Calculated properties

* LiHg2InS4 (space group I-42m), bands: hse06, direction: fastest, kelvin: 300, field: 100, length: 50: ensemble Monte Carlo (on r2SCAN's valleys corrected by HSE06) peak electron drift velocity 1.74 10⁷ cm/s, field required for 90% of maximum electron velocity 55 kV/cm, field E_p at the maximum of the electron velocity-field characteristic 71 kV/cm, (v_peak − v_d(2E_peak))/v_peak for electrons 28 %, electron drift velocity at 100 kV/cm 1.53 10⁷ cm/s, average energy per electron in an electric field of 100 kV/cm 0.782 eV
* Li2GeSe3 (space group Imm2), bands: hse06, direction: fastest, kelvin: 300, field: 100, length: 50, deformation: 0.5: ensemble Monte Carlo (on r2SCAN's valleys corrected by HSE06, with an input set by hand) (remark: with an input chosen by hand, with couplings borrowed from higher states, still rising where the simulation ends) peak electron drift velocity 1.67 10⁷ cm/s
* BeSiS3 (space group C2221), bands: hse06, direction: fastest, kelvin: 300, field: 20, length: 50, height: 0.4: ensemble Monte Carlo (on r2SCAN's valleys corrected by HSE06, with an input set by hand) (remark: with an input chosen by hand) peak electron drift velocity 1.75 10⁷ cm/s, field required for 90% of maximum electron velocity 110 kV/cm, (v_peak − v_d(2E_peak))/v_peak for electrons 17 %, electron drift velocity at 20 kV/cm 0.63 10⁷ cm/s, average energy per electron in an electric field of 20 kV/cm 0.044 eV, average electron velocity over the first 50 nm at 20 kV/cm 0.53 10⁷ cm/s
* Mg2TeSe (space group P63/mmc), bands: hse06, direction: fastest, kelvin: 300, field: 100, length: 50: ensemble Monte Carlo (on r2SCAN's valleys corrected by HSE06) peak electron drift velocity 1.42 10⁷ cm/s, field required for 90% of maximum electron velocity 91 kV/cm, field E_p at the maximum of the electron velocity-field characteristic 120 kV/cm, (v_peak − v_d(2E_peak))/v_peak for electrons 25 %, electron drift velocity at 100 kV/cm 1.36 10⁷ cm/s, average energy per electron in an electric field of 100 kV/cm 0.210 eV